Compound  Symmetry  Case  Method  Remark  Work function [eV]
VWSi$_4$  Cmmm  (010)-oriented surface, t$_{film}$ = 15.6 Å  GGA-PBEsol  -  4.4
D022 VAl$_3$  -  (100)-oriented surface, t$_{film}$ = 7.5 Å  r2SCAN meta-GGA  -  4.4
AuScSSe  P3m1  isolated sheet, N = 3 layers  PBE+D3(BJ)  doubtful  5.1
AlNbN$_2$  R$\bar{3}$m  (11$\bar{2}$0)-oriented surface, t$_{film}$ = 4.3 Å  GGA-PBEsol  -  4.0
FeNiTe$_2$  P$\bar{3}$m1  (11$\bar{2}$0)-oriented surface, t$_{film}$ = 3.9 Å  GGA-PBEsol  doubtful  4.3
GaAl$_2$  -  (001) thin film, ~9 Å slab cut parallel to {111} of the cubic parent structure, with Sn occupying the outermost Al sites  DFT-LDA  -  4.2
Nb  -  (110) thin film, with a thickness of about 12 Å  GGA-PBE  -  4.5
SrSi2  -  (001) film, about 8 Å thick  AM05  -  3.3
ordered Zr$_{0.5}$Ti$_{0.5}$Si$_2$  Amm2  (010)-oriented surface, t$_{film}$ = 5.4 Å  optB88-vdW  -  4.6
SrCdSi$_3$  I4mm  (100)-oriented surface, t$_{film}$ = 9.3 Å  GGA-PBEsol  -  3.4
PdNi$_3$  -  (110) thin film, ~8 Å slab cut parallel to {111} of the cubic parent structure, with In occupying the outermost Pd sites  GGA-PBE  -  4.5
ordered Hf$_{0.5}$Ti$_{0.5}$Ge$_{0.5}$Si$_{1.5}$  C2  (100)-oriented surface, t$_{film}$ = 4.3 Å  GGA-PBEsol  -  4.2